Within PET-MAD-S 1.6 (machine-learned potential), In5RuY (P4/mmm, #123) is found to have a lowest q = 0 optical phonon frequency ν_opt (minus sign if imaginary) of 65.00 cm⁻¹.
V4GeSiN2 (P-6m2, #187) was studied in PET-OMAD-S (machine-learned potential), where its c44 equals 122.6 GPa, its Poisson's ratio (Voigt–Reuss–Hill average) equals 0.284, its longitudinal sound velocity vl (polycrystalline) equals 7.155 km/s, its polycrystalline transverse sound velocity equals 3.927 km/s and its Debye characteristic temperature from elastic data equals 583.6 K.
Within rVV10, AlAgCOCl4 (P-1, #2) is found to have a GH of 5.11 GPa, an isotropic Young's modulus in the Voigt–Reuss–Hill (VRH) scheme of 13.41 GPa, a highest phonon frequency at q = 0 for the cell used in the calculation of 2108 cm⁻¹ and a Poisson's ratio (Voigt–Reuss–Hill average) of 0.312.
Within r2SCAN+D3(BJ)-ATM, SnCdMgSeS2 (Cm, #8) is found to have a mh* (harmonic average over directions) of 0.508 mₑ and a mixing energy relative to MgCdSnS3 and MgCdSnSe3 in the P3m1 structure of 5.511 meV/atom.
γ-MoC (+1% (0001) biaxial strain) was studied in r²SCAN, where its a-axis length equals 2.940 Å, its unit-cell edge length c equals 2.807 Å, its crystal density equals 8.531 g/cm^3, its average nearest-neighbor distance equals 2.203 Å, its shortest C nearest-neighbour distance equals 2.203 Å and its longest C–neighbour distance in the first coordination sphere equals 2.203 Å. Measurements on unstrained MoC (γ, P-6m2) find a = 2.898, c = 2.809 Å (x-ray diffraction). Measurements on unstrained MoC (γ, hexagonal, P-6m2) find a density of 8.7 g/cm³.
SnPbSeTe (C2) was studied in HSE, where its calculated E_gap equals 0.22 eV.
Within rVV10, C5H3ClN2O2 (P1, #1) (pressurized to 2 GPa) is found to have a calculated lowest direct band-gap energy E_dir of 2.454 eV.
Within PET-OMAD-S (machine-learned potential), Lu2AgAsSe2 (I-4m2, #119) is found to have a V/N of 29.1 Å³/atom.
BiVO5 (C2/c, #15) (biaxially strained by +1.5% in the (001) plane, cell otherwise fixed) was studied in GGA-PBEsol (remark: doubtful), where its static relative permittivity equals 14.6.
Within TASK, Bi2SnSr2 (Cmc21, #36) is found to have a mh* (harmonic average over directions) of 0.263 mₑ.
RuSr2H6 (Fm-3m, #225) (+2% (001) biaxial strain) was studied in r2SCAN+D3(BJ)-ATM, where its lowest q = 0 optical phonon frequency ν_opt (minus sign if imaginary) equals 129.3 cm⁻¹, its mean high-frequency relative permittivity equals 3.979, its isotropically averaged refractive index n(λ → ∞) equals 1.995 and its birefringence Δn (ne − no) equals -0.007.
Within BEEF-vdW, Mo4GeSi7 (Pmm2) is found to have a mean density of states in a window of roughly ±0.4 eV centred on EF of 0.134 states/eV per atom.